Computed values

F4 O2 Te1 Tl2 (I4/m, no. 87)
functional: SevenNet-l3i5 (machine-learned potential)
remark: without LO-TO splitting
top optical phonon: 737 cm⁻¹

Ga4 Ge1 Pb4 S12 (P-42_1c, no. 114), +1.2% isotropic strain within the (001) plane
functional: HSE06 hybrid DFT
remark: without LO-TO splitting
top optical phonon: 404 cm⁻¹

Cd2 Fe3 Tl1 (P4/mmm, no. 123)
functional: r2SCAN meta-GGA
remark: without LO-TO splitting
top optical phonon: 205 cm⁻¹

ordered GeS0.5Se0.5, freestanding sheet
functional: DFT-LDA
remark: without LO-TO splitting
top optical phonon: 308 cm⁻¹

Cd1 I6 K2 Sn1 (R3, no. 146)
functional: PET-OMAD-S (machine-learned potential)
remark: without LO-TO splitting
top optical phonon: 115 cm⁻¹

Fe2 Ni1 Sn1 (P4/mmm, no. 123)
functional: HISS
remark: without LO-TO splitting
top optical phonon: 248 cm⁻¹

ordered GeS0.6Te0.4 (Immm, no. 71)
functional: DFT (PBEsol)
remark: without LO-TO splitting
top optical phonon: 225 cm⁻¹

As4 Se5 (P2_1/m, no. 11)
functional: PET-OMat-S+D3(BJ) (machine-learned potential)
remark: without LO-TO splitting
top optical phonon: 248 cm⁻¹

RbInAsH (P63mc)
functional: DFT-LDA
remark: without LO-TO splitting
top optical phonon: 1527 cm⁻¹

CsNbCl3 (P63/mmc)
functional: PET-OMat-S (machine-learned potential)
remark: without LO-TO splitting
top optical phonon: 277 cm⁻¹

Hg1 In1 P1 S1 (R3m, no. 160)
functional: PET-OMat-S (machine-learned potential)
remark: without LO-TO splitting
top optical phonon: 307 cm⁻¹

delta-TaN (Fm-3m)
functional: r2SCAN meta-GGA
remark: without LO-TO splitting
top optical phonon: 382 cm⁻¹

Hf1 O8 Sn3 (Cmmm, no. 65)
functional: DFT (PBEsol)
remark: without LO-TO splitting
top optical phonon: 753 cm⁻¹

Ni8 Rh1 V2 (C2/m, no. 12)
functional: MACE-MPA-0 (machine-learned potential)
remark: without LO-TO splitting
top optical phonon: 241 cm⁻¹

As1 Br1 Se1 (P6_3mc, no. 186)
functional: PET-OMAD-S+D3(BJ) (machine-learned potential)
remark: without LO-TO splitting
top optical phonon: 269 cm⁻¹

Mg1 Pt9 Zr2 (P4/mmm, no. 123)
functional: EAM (force field)
remark: without LO-TO splitting
top optical phonon: 348 cm⁻¹

Y4AuHg (P4/mmm)
functional: MACE-MPA-0 (machine-learned potential)
remark: without LO-TO splitting
top optical phonon: 112 cm⁻¹

Mn3 Mo1 Pd12 (P4/mmm, no. 123)
functional: SevenNet-0 (machine-learned potential)
remark: without LO-TO splitting
top optical phonon: 185 cm⁻¹

Ba2 Co1 O6 P1 (Fm-3m, no. 225)
functional: MACE-MPA-0 (machine-learned potential)
remark: without LO-TO splitting
top optical phonon: 619 cm⁻¹

HfMnIr2Co2Ga2 (P-4m2)
functional: PET-OMat-S (machine-learned potential)
remark: without LO-TO splitting
top optical phonon: 246 cm⁻¹

Au5 Hf1 (Cmmm, no. 65)
functional: PET-OMat-S (machine-learned potential)
remark: without LO-TO splitting
top optical phonon: 129 cm⁻¹

CuHf (Pm-3m)
functional: r2SCAN meta-GGA
remark: without LO-TO splitting
top optical phonon: 145 cm⁻¹

Ba1 S3 Si1 (C2/m, no. 12)
functional: PET-OMat-S (machine-learned potential)
remark: without LO-TO splitting
top optical phonon: 568 cm⁻¹

Ca1 Mn1 P2 Rh1 (I-4m2, no. 119)
functional: MACE-MPA-0 (machine-learned potential)
remark: without LO-TO splitting
top optical phonon: 321 cm⁻¹